First-principles data

Within r2SCAN ΔSCF on r2SCAN+rVV10 geometries, a surface Mg atom (bonded to 5 O; 1.1 Å below the adsorbate-free surface's top heavy atom; one of 3 alike) beside the adsorbed product of the step OH* + EtSH → SEt* + H2O on hydroxylated MgO(111), with 13.1 bridging OH per nm² (coverage 1.09 per nm²) (remark: its lab check passed, but had no case like this; the product may have lower forms) is found to have a magnesium 2p3/2 core-electron binding energy shift (ΔCEBE) from the same level in the substrate of 0.20 eV, an initial-state component of the Mg 2p3/2 binding energy shift with respect to the substrate line of 0.19 eV and a final-state contribution to the Mg 2p3/2 core-level shift relative to the substrate peak of 0.01 eV.
A Mg atom (bonded to 4 C, and to 2 N and Al of the surface) of intact adsorbed MgCp2 on bare AlN(10-10) (coverage 1.08 per nm²) was studied in HSE06 ΔSCF on r2SCAN+rVV10 geometries (remark: not checked against measurements; partly dissociated, with a bond stretched by over 18%), where its core-level Mg 2p3/2 binding-energy shift (relative to Mg bonded to 10 C in gaseous MgCp2) equals -0.79 eV.
Within PBEsol ΔSCF on r2SCAN+rVV10 geometries, a Mg atom (bonded to 6 C, and to 2 O of the surface) of intact adsorbed MgCp2 on am-InGaZnO4 with a surface OH concentration of 6.9 per nm² (surface coverage 0.86 nm⁻²) (remark: not checked against measurements; one small patch, and a learned potential made the glass; the surface is metastable, as it has a lower form; partly dissociated, with a bond stretched by over 18%; a bond of the surface opens) is found to have a core-level Mg 2p3/2 binding-energy shift (relative to Mg bonded to 10 C in gaseous MgCp2) of -1.43 eV.
A Mg atom (bonded to 3 C, and to 3 O of the surface) of intact adsorbed MgCp2 on bare α-Al2O3(0001) (coverage 0.73 per nm²) was studied in HSE06 ΔSCF on r2SCAN+rVV10 geometries (remark: not checked against measurements; partly dissociated, with a bond stretched by over 18%), where its core-level Mg 2p3/2 binding-energy shift (relative to Mg bonded to 10 C in gaseous MgCp2) equals -1.14 eV.
A Mg atom (in C5H5Mg; bonded to 5 C, and to 3 Rh of the surface) of reacted MgCp2 (split into C5H5Mg (on Rh) and C5H5 (on Rh)) on pristine rhodium (111) substrate (surface coverage 1.01 nm⁻²) was studied in r2SCAN ΔSCF on r2SCAN+rVV10 geometries (remark: not checked against measurements; other products may be lower), where its core-level Mg 2p3/2 binding-energy shift (relative to Mg bonded to 10 C in gaseous MgCp2, after adding the adsorbate-free surface's work function) equals -2.03 eV, its initial-state part of the Mg 2p3/2 shift (relative to Mg bonded to 10 C in gaseous MgCp2, after adding the adsorbate-free surface's work function) equals 0.54 eV and its final-state (screening) part of the Mg 2p3/2 shift (relative to Mg bonded to 10 C in gaseous MgCp2, after adding the adsorbate-free surface's work function) equals -2.57 eV.
A Mg atom (in HMgO; bonded to O, and to 3 O of the surface) of the adsorbed product of the step O-Mg(C5H5)* + H2O → O-Mg(OH)* + CpH (earlier: MgCp2 binds at O-H and loses Cp as CpH) on low-cristobalite SiO2 (101) facet terminated by single silanols at 4.9/nm² (surface coverage 0.61 nm⁻²) was studied in HSE06 ΔSCF on r2SCAN+rVV10 geometries (remark: not checked against measurements; the product may have lower forms), where its core-level Mg 2p3/2 binding-energy shift (relative to Mg bonded to 10 C in gaseous MgCp2) equals 0.18 eV.
A Mg atom (bonded to 2 C, and to 4 Ru of the surface) of intact adsorbed MgCp2 on bare Ru(0001) (coverage 0.99 per nm²) was studied in r2SCAN ΔSCF on r2SCAN+rVV10 geometries (remark: not checked against measurements; partly dissociated, with a bond stretched by over 18%), where its core-level Mg 2p3/2 binding-energy shift (relative to Mg bonded to 10 C in gaseous MgCp2, after adding the adsorbate-free surface's work function) equals -1.88 eV, its initial-state part of the Mg 2p3/2 shift (relative to Mg bonded to 10 C in gaseous MgCp2, after adding the adsorbate-free surface's work function) equals 1.15 eV and its final-state (screening) part of the Mg 2p3/2 shift (relative to Mg bonded to 10 C in gaseous MgCp2, after adding the adsorbate-free surface's work function) equals -3.03 eV.
Within PBEsol ΔSCF on r2SCAN+rVV10 geometries, a Mg atom (in C5H5Mg; bonded to 5 C, and to 3 Co of the surface) of reacted MgCp2 (split into C5H5Mg (on Co) and C5H5 (on Co)) on bare Co(0001) (coverage 1.19 per nm²) (remark: not checked against measurements; other products may be lower) is found to have a core-level Mg 2p3/2 binding-energy shift (relative to Mg bonded to 10 C in gaseous MgCp2, after adding the adsorbate-free surface's work function) of -1.63 eV.
Within r2SCAN ΔSCF on r2SCAN+rVV10 geometries, a Mg atom (bonded to 10 C) of gaseous bis(ethylcyclopentadienyl)magnesium (Mg(EtCp)2) (isolated molecule) (remark: its lab check passed, but lacked some of these elements) is found to have a core-level Mg 2p3/2 binding-energy shift (relative to Mg bonded to 10 C in gaseous MgCp2) of -0.31 eV, an initial-state part of the Mg 2p3/2 shift (relative to Mg bonded to 10 C in gaseous MgCp2) of -0.16 eV and a final-state (screening) part of the Mg 2p3/2 shift (relative to Mg bonded to 10 C in gaseous MgCp2) of -0.15 eV.